| crystal | system | functional | force on the SiF group directed back towards the surface at 5.73 fs [eV/Å] | force on the SiF group directed back towards the surface at 11.62 fs [eV/Å] | force on the SiF group directed back towards the surface at 18.99 fs [eV/Å] | force on the SiF group directed back towards the surface at 27.11 fs [eV/Å] | force on the SiF group directed back towards the surface at 37.54 fs [eV/Å] | force on the SiF group directed back towards the surface at 47.81 fs [eV/Å] |
|---|---|---|---|---|---|---|---|---|
| β-Si3N4(0001) with 6.0 NH2 and 6.0 NH per nm², then modified (NH2 replaced by F: 0.7 per nm²) | recoil ejection of SiF from the surface, kick along the outward normal to the group SiF as a whole, which has 3 Si-N bonds to the surface and whose Si lies 2.32 Å below the highest atom, 1.50 nm² cell at 0 K, one trajectory after a recoil of 21.81 eV | r²SCAN molecular dynamics | 7.72 | 9.47 | 7.23 | 5.11 | 3.17 | 3.22 |